- Zr2Cu (space group I4/mmm): phonons alone in r²SCAN, at 300 K r2SCAN electron mean free path at 300 K 5.7 nm
- InPb (space group R-3m): phonons alone in r²SCAN, at 300 K r2SCAN electron mean free path at 300 K 4.2 nm
- Ni3Sn (space group P63/mmc): phonons alone in r²SCAN, at 300 K r2SCAN electron mean free path at 300 K 12.5 nm
- Hf3HgB4 (space group Pmmm): phonons alone in r²SCAN, at 300 K r2SCAN electron mean free path at 300 K 23.7 nm
- AcB6 (space group Pm-3m): phonons alone in r²SCAN, at 300 K r2SCAN electron mean free path at 300 K 34.2 nm
- Li2PtP (space group R3m): phonons alone in r²SCAN, at 300 K r2SCAN electron mean free path at 300 K 6.6 nm
- RhSn (space group P-62m): phonons alone in r²SCAN, at 300 K r2SCAN electron mean free path at 300 K 25.9 nm
- NiPd2Be3 (space group P4/mmm): phonons alone in r²SCAN, at 300 K r2SCAN electron mean free path at 300 K 18.5 nm
- Nb2GaC MAX phase (space group P63/mmc): phonons alone in r²SCAN, at 300 K r2SCAN electron mean free path at 300 K 6.0 nm
- SrIrN (space group P42/mmc): phonons alone in r²SCAN, at 300 K r2SCAN electron mean free path at 300 K 35.8 nm
- CeRh (space group Cmcm): phonons alone in r²SCAN, at 300 K r2SCAN electron mean free path at 300 K 5.0 nm
- KRh2P2 (space group I4/mmm): phonons alone in r²SCAN, at 300 K r2SCAN electron mean free path at 300 K 12.7 nm
- LiLu2Al (space group Fm-3m): phonons alone in r²SCAN, at 300 K r2SCAN electron mean free path at 300 K 9.6 nm
- Li4BaCaPt4 (space group P4/mmm): phonons alone in r²SCAN, at 300 K r2SCAN electron mean free path at 300 K 16.2 nm
- B1 YBi: phonons alone in r²SCAN, at 300 K r2SCAN electron mean free path at 300 K 32.1 nm
- HfNi2Si2 (space group I4/mmm): phonons alone in r²SCAN, at 300 K r2SCAN electron mean free path at 300 K 8.8 nm
- Ru2AlSi (space group Fm-3m): phonons alone in r²SCAN, at 300 K r2SCAN electron mean free path at 300 K 18.3 nm
- NaHo3Ni4B16 (space group I-4m2): phonons alone in r²SCAN, at 300 K r2SCAN electron mean free path at 300 K 13.4 nm
- Th2Ge (space group I4/mcm): phonons alone in r²SCAN, at 300 K r2SCAN electron mean free path at 300 K 8.5 nm
- BaZnAl2Si (space group I4mm): phonons alone in r²SCAN, at 300 K r2SCAN electron mean free path at 300 K 7.8 nm